DFT results

Task: estimate the DFT-r2SCAN result for a Zn atom (bonded to 5 O; 2.34 Å from the defect) at interstitial H (charge -1; as a hydroxyl; nearest metals Zn at 2.3 Å, Ga at 2.5 Å, Zn at 2.8 Å, Ga at 2.9 Å and Ga at 3.2 Å) in amorphous InGaZnO4 (remark: not checked against measurements; a learned potential made the glass; it may ionize in a larger cell; metals trap two of the electrons, and in HSE06 such forms are almost never as stable as charge +1; includes a lasting rearrangement of the glass; without the cell's charged background, about 0.2 eV higher per unit of positive charge; with the core hole its sign may differ).
Answer: initial-state Zn 1s core-level binding energy shift relative to the Zn average in the defect-free film -0.07 eV and initial-state chemical shift of the Zn 1s XPS binding energy from the same atom's defect-free value -0.19 eV

Q: What does optB88-vdW//rev-vdW-DF2 give for c-C5(ads) → CCCCC(ads) on Ru(0001) (ring-C5: a ring of bare carbon atoms) (remark: the same calculation in rev-vdW-DF2 missed its lab check)?
A: The activation energy from the adsorbed reactant is 0.32 eV.